First-principles data

| compound | system | functional | remark | net Pt GPC at 400 °C [atoms/nm²] | net Si GPC at 400 °C [atoms/nm²] |
|---|---|---|---|---|---|
| thermal ALD of PtSi on Si-terminated PtSi(011) (axes b < a < c) from Pt(CH3)3Cp, then SiCl4, then H2 | doses: 10 Pa for 2 s then 100 Pa for 10 s then 100 Pa for 10 s, with 5 s purges | a mean-field microkinetic model on r2SCAN+rVV10//rev-vdW-DF2 (worse than guessing on published processes) | this model missed its lab check; the model has no sink for the precursor's carbon, so any that stays limits growth; saturation is unsure, as dense layers rebuild the surface; self-limited growth, off the film's composition, with solid C favoured; not yet steady | 0.72 | 0.00 |